Calculated properties

Ba2CaZn6 [P6/mmm] by DFT (r2SCAN) => colour CIELAB (L*) 85, colour CIELAB (a*) -3, colour CIELAB (b*) 11, colour CIELAB (C*) 11
Mg6CoSn2 [P-62m, No. 189] by DFT (r2SCAN) => net moment 0.00 μB/atom
Tl5IF4 [C2/m, No. 12] by r2SCAN+rVV10 shifted to the HSE06 gap => refractive index at long wavelengths 2.29, electronic permittivity 5.23, refractive index at 589 nm 2.45, birefringence at long wavelengths 0.201, birefringence at 589 nm 0.271, onset of direct absorption at 1 per μm 2.92 eV
La6AgGa5 [Immm, No. 71] by DFT (r2SCAN) => resistivity times mean free path along worst axis 36.4 ×10⁻¹⁶ Ω m²